| Compound | Space group | Theory | Remark | Formation energy [eV per atom] |
|---|---|---|---|---|
| Mg2Sc2Pt3 | R-3m | PET-OMat-S (machine-learned potential) | - | -1.0 |
| trigonal Li₃LaAs₂ | No. 164 | r2SCAN | - | -1.2 |
| monoclinic Ba₃TaS₆ | No. 12 | LDA | - | -1.8 |
| V2GaC | P63/mmc | r2SCAN+SOC | - | -0.6 |
| orthorhombic Nb₂CoRu₃ | No. 65 | PET-OMat-S (machine-learned potential) | - | -0.2 |
| rhombohedral BAl₆N₆Sb | No. 160 | MS-B86bl | doubtful: it includes the strain energy of another functional's geometry | -0.9 |
| tetragonal Na₂TlNbO₄ | No. 121 | SevenNet-l3i5 (machine-learned potential) | - | -1.9 |
| In4GaSb5 | R-3m | PBEsol | - | 0.0 |
| monoclinic Hg₃Cu₇ | No. 12 | vdW-DF3-opt2 | doubtful: it includes the strain energy of another functional's geometry | 0.1 |
| tetragonal InGa₂BN₄ | No. 115 | MACE-MPA-0 (machine-learned potential) | - | -0.3 |
| hexagonal PtNi₁₅ | No. 187 | HSE06 | doubtful: it includes the strain energy of another functional's geometry | -0.1 |
| monoclinic TaWV₂GeSi | No. 6 | r2SCAN | - | -0.3 |
| orthorhombic Cs₃NbO₂S₂ | No. 44 | LDA | doubtful: it includes the strain energy of another functional's geometry | -1.8 |
| trigonal Ga₃BN₂P₂ | No. 156 | PBEsol+D3(BJ) | doubtful: it includes the strain energy of another functional's geometry | -0.3 |
| tetragonal KCuSe | No. 129 | MS2 | doubtful: it includes the strain energy of another functional's geometry | -0.6 |
| C4GeSi7 | P3m1 | optPBE-vdW | doubtful: it includes the strain energy of another functional's geometry | 0.7 |
| Nb2CoNiSi4 | Pm | r2SCAN | - | -0.5 |
| orthorhombic B₃AlN₃As | No. 25 | HSE06 | doubtful: it includes the strain energy of another functional's geometry | -0.7 |
| cubic carbon dioxide | No. 225 | rev-vdW-DF2 | - | 2.1 |
| monoclinic In₃SnBi | No. 11 | optB86b-vdW | doubtful: it includes the strain energy of another functional's geometry | 0.0 |
| orthorhombic TaMoCo₃Ni₃ | No. 38 | HSE06 | - | 0.2 |
| tetragonal TaPd₆Zn | No. 123 | HSE06 | - | -0.6 |
| orthorhombic MgLa₃N | No. 47 | r2SCAN+rVV10 | doubtful: it includes the strain energy of another functional's geometry | -0.7 |
| tetragonal SrAgGa₃ | No. 107 | BLYP | doubtful: it includes the strain energy of another functional's geometry | -0.3 |